Computed values

triclinic C₁₉H₁₁N₃ (No. 2)
functional: r2SCAN+rVV10
theoretical least direct gap: 1.92 eV

tetragonal BaZnTiSe₄ (No. 125)
functional: HSE06
theoretical least direct gap: 2.97 eV
theoretical band gap with spin-orbit coupling: 2.62 eV